Calculated properties

Within RPBE on r2SCAN geometries, Nb migration by the vacancy mechanism in IrSi (Pnma) (on Ir's site, paired with a vacancy of Ir, axes b < a < c) (remark: not checked against measurements) is found to have an impurity–vacancy binding energy (positive if attractive) of 0.16 eV.

Within PBEsol on r2SCAN geometries, Ti-site Bi in amorphous TiB₂ (averaged over sites) (remark: not checked against measurements; a learned potential made the glass; some hops differ from the host atom's; sites were chosen for an easy hop of the host's atom) is found to have a binding energy with an adjacent titanium vacancy, positive when binding is favorable of 1.10 eV.

the gas-phase abstraction reaction of NbF₅ with GeH₃ to give NbF₄ and GeH₃F was studied in ωB97X-D3(BJ), where its ΔS of reaction at 1 bar and 298 K equals 15.5 J/(mol K) and its ΣZPE(products) − ΣZPE(reactants) equals 5.4 kJ mol⁻¹.

A pair made of an Y atom occupying an Al lattice site and an O interstitial (Y_Al–Oᵢ) in alpha-Al₂O₃ (charge 0, C1 symmetry, local vibrational mode: the highest of 2, mainly a stretch of O-O) was studied in DFT (r2SCAN) (remark: its lab check passed, but had no case like this), where its mode frequency (harmonic) equals 1109 cm^-1, its ¹⁸O-labelled mode wavenumber in the harmonic approximation (label replacing the ¹⁶O of the defect) equals 1075 cm^-1 and its ω_harm (¹⁶O → ¹⁸O at an O 1.42 Å from the defect O) equals 1084 cm^-1.

a 3-atom bismuth cluster supported on bare β-Si₃N₄(0001) (best structure from the search, no reaction with the substrate) was studied in rev-vdW-DF2 (remark: the same calculation in r2SCAN+rVV10 missed its lab check; the surface is metastable, as it has a lower form), where its island binding energy per atom with respect to well-separated adatoms (> 0 if bound) equals 0.71 eV, its energy required to detach a single atom from the cluster onto the bare surface as an isolated adatom equals 0.99 eV and its energy released per atom on forming the adsorbed cluster from free gas-phase atoms (positive if exothermic) equals 3.75 eV.

[V(NO₃)(H₂O)₅]2+ in water (capped trigonal prismatic, triplet, ligand bound by 2 O; ligand, in any protonation state: nitrate) was studied in B3LYP-D4/C-PCM with no outer waters, where its maximum harmonic vibrational wavenumber equals 3803 cm^-1.

An O atom (bonded to 2 Ga and 1 Zn; 3.19 Å from the defect) at interstitial H (charge +1; as a hydroxyl; nearest metals Ga at 2.4 Å, Zn at 2.5 Å, Ga at 2.5 Å, Ga at 2.6 Å and Zn at 3.3 Å) in amorphous Ga-Zn-O with Ga:Zn = 2:1 was studied in HSE06 on r2SCAN geometries (remark: such values missed their lab check; a learned potential made the glass), where its ¹⁷O QCC (C_Q) equals 5.45 MHz.

Within HISS, a W vacancy (V_W) close to the interface between amorphous Al₂O₃ and the underlying monolayer WSe₂ (3.2 Å into the monolayer WSe2 from interface 2, at a site bonded to 6 Se, Fermi level at the VBM of monolayer WSe2, against bcc W) (remark: one site in one model; includes a wider rearrangement of the stack; the carrier is trapped on other atoms nearby; not converged with the cell's size; a hybrid's energy for a metal is a doubtful reference; not checked against measurements) is found to have a defect formation energy in charge state -4 of 10.63 eV.

the 6-cation-layer CeO₂(100) slab (fluorite, Fm-3m) in vacuum (29 Å² surface cell with 1 O chemisorbed on each side of the slab in a peroxide configuration) was studied in one-shot HSE06 on r2SCAN+rVV10 orbitals and geometries (remark: this method missed its lab check; the k-mesh can miss a band edge), where its average bulk-referenced IP of the two surfaces equals 8.44 eV.

Within DFT (r2SCAN), Cl at a vacancy trap on the Ta sublattice of hexagonal TaN (P6̄m2, hexagonal) (Cl coordinated by 6 N and 7 Ta, vacancy formation energy included, Cl referenced to Cl₂ gas and removed Ta to elemental Ta) (remark: not checked against measurements) is found to have an E_sol (no ZPE) of 7.09 eV and a ZPE-corrected solution energy of 7.13 eV.

A pair made of a Sn atom occupying a Hf lattice site and interstitial H (Sn_Hf–Hᵢ) in baddeleyite-type HfO₂ (spin magnetic moments of 0 and 1 μB in charge states -1 and -2, respectively, metastable in charge state -2) was studied in DFT (r2SCAN) (remark: one charge is never the lowest (negative U); the pair isn't bound at some charges; such barriers missed their lab check, and real ones can be far lower), where its classical barrier to electron trapping by the defect in charge state -1, from configuration-coordinate curves equals 0.17 eV.

Within a mean-field microkinetic model on optB88-vdW//rev-vdW-DF2 (worse than guessing on published processes), MoCl₄/SiH₄ thermal ALD of Mo₅Si₃ (MoCl₄ dosed first) on Si-terminated Mo₅Si₃(110) (doses: 10 Pa for 2 s then 100 Pa for 10 s, with 5 s purges) (remark: this model missed its lab check; some by-products' volatility is assumed; self-limited growth, off the film's composition; the amount may depend on the film's assumed reach; the outcome rests on a by-product's vapour pressure, which is very unsure) is found to have a net GPC (Mo, 400 °C) of 9.2 atoms/nm² and a net GPC (Si, 400 °C) of 18 atoms/nm².

The etch step *W + *OH + HCl(g) → *W-Cl + H2O(g) (HCl turning OH into H2O; once the site has reacted with 1 HCl) on W(110)–O(2×1), 0.5 ML, 3-fold hollow (surface area of 1.13 nm² per cell) was studied in r2SCAN+rVV10 (remark: not checked against measurements; other bonds change too), where its energy of reaction at the most favorable site found, from isolated reactants to desorbed products equals -0.46 eV.

Within r2SCAN on r2SCAN+rVV10 geometries, a surface O atom (bonded to Mo of the adsorbate; accepting an H bond from O; 1.6 Å above the adsorbate-free surface's top heavy atom) beside reacted MoF6 (turned into F6MoO (with O from the slab, on Ga)) on GaN(0001) with OH (θ = 3/4) and H₂O (θ = 1/4) coadsorbed on separate top-layer Ga atoms (surface coverage 0.95 nm⁻²) (remark: the slab has an unscreened polarization field; the surface is metastable, as it has a lower form; other products may be lower; less sure, as electrons probably drifted into a level that the hole pulls down) is found to have a Bader charge on core-ionised O, counting the hole's positive charge of -0.49 e.

Within ωB97X-D3(BJ), gaseous BMe2(hfac)⁺ (doublet, cation of: (hexafluoroacetylacetonato)dimethylborane) is found to have a length of the shortest bond between central B and ligand C of 1.658 Å, a longest B(center)–C(ligand) distance of 1.716 Å, a B(center)–O(ligand) distance of 1.460 Å, a C–B–C interatomic angle of 98 deg, a minimum C-B-O angle of 110 deg and a maximum C–B–O valence angle of 113 deg.

A pair made of a Sc atom occupying a Zr lattice site and a vacancy on the O sublattice (Sc_Zr–V_O) in monoclinic ZrO₂ (P2₁/c, monoclinic) (charge +2, spin 1/2, on the O site with 3 Zr at a mean 2.09 Å, about C1 symmetry, nucleus: Zr with 6 O at 2.03 to 2.26 Å, 3.61 Å from the atom with the most spin) was studied in hybrid DFT (HSE06) (remark: the sign means little, as η is near 1), where its quadrupole interaction constant eQV_zz/h for zirconium-91 equals 45.8 MHz and its nuclear quadrupole coupling asymmetry η equals 0.95.

A pair made of a Si antisite on the C site and a vacancy on the C sublattice (Si_C–V_C) in 4H-SiC (lowest-energy configuration for each charge state) was studied in hybrid DFT (HSE06) (remark: a charge isn't stable at this strain; not checked against measurements), where its strain-induced shift in formation energy under +2% in-plane biaxial strain on (001), q = +1, EF = E_VBM equals -522 meV.

A Si dangling bond (backed by three Si, a centre of the Pb family) with added OH near the interface of SiO₂ layer on Si₀.₇₅Ge₀.₂₅(110) strained to match silicon in-plane (within Si₀.₇₅Ge₀.₂₅, 1.0 Å from interface no. 1) was studied in hybrid DFT (HSE06) (remark: one site in one model; its depth differs with its charge), where its net spin magnetic moment in charge state 0 equals 0.00 μB.

An O atom (bonded to 3 Ga at 1.88 to 1.90 Å) in amorphous Ga-Zn oxide (Ga:Zn = 5:1) (defect-free, quenched sample 8) was studied in r2SCAN with semicore states (remark: such values missed their lab check; a learned potential made the glass), where its ¹⁷O QCC (C_Q) equals 6.66 MHz.

Within rev-vdW-DF2, the reaction cyclo[C(CH2CH3)CH2CH2CHCH]* → EtCpH* + H* on Al-terminated NiAl(100) (EtCpH: 1-ethylcyclopentadiene) (remark: the barrier may be too low, as DFT didn't follow the whole path) is found to have a dTS(C-H), breaking bond of 1.92 Å, an imaginary frequency of the transition state (magnitude, rigid slab) of 370 cm^-1, a transition-state net Bader charge of the adsorbate of -2.16 e and a ZPE correction to Ea,fwd of -0.14 eV.

Within harmonic transition-state theory on r2SCAN+rVV10//rev-vdW-DF2, CHCCHC(a) → CHCCH(a) + C(a) on the rhodium (100) surface (remark: the same calculation in rev-vdW-DF2 missed its lab check on barriers) is found to have a lg(k_fwd/s⁻¹) at 200 °C of 5.1, a lg(k_fwd/s⁻¹) at 300 °C of 6.6, a lg(k_fwd/s⁻¹) at 400 °C of 7.6 and a log10 kb (s⁻¹ per site, unit coverages) at 300 °C of 1.7.

Within DFT-LDA, antipolar orthorhombic (Pbca) Hf0.5Zr0.5O2 with Sc on 6.25% of the cation sites and W on 3.12% of the cation sites (stress-free, one quasi-random Zr15Hf14Sc2WO64 cell) (remark: not checked against measurements) is found to have a relative energy with respect to the ferroelectric Pca2_1 phase of -14.0 meV per formula unit.

a 4-atom Nb cluster on TiN(111) capped by 1 ML O occupying the N sites of the following layer (most stable 3D or vertical isomer) was studied in r2SCAN+rVV10 (remark: an idealized termination), where its d_min(Nb-Nb) in the cluster equals 2.59 Å, its shortest distance to a surface O atom equals 2.06 Å, its qB(cluster) equals 3.29 e, its Σm_Hirshfeld over the cluster atoms (spin only) equals 1.0 μB and its E_adh (vs. isolated cluster at its as-adsorbed geometry, positive if bound) equals 8.43 eV.

The reaction OH(surface) + 1/2 F2(g) → F(surface) + 1/2 O2(g) + 1/2 H2(g) on SrO-terminated tetragonal SrTiO₃(001), hydroxylated and reconstructed, with bridging OH (two Sr each) and lattice OH, and F in place of 6.6 OH per nm² (surface area of 1.21 nm² per cell) was studied in HSE06//r2SCAN+rVV10 (remark: not checked against measurements), where its average reaction energy from zero to this coverage equals -0.94 eV.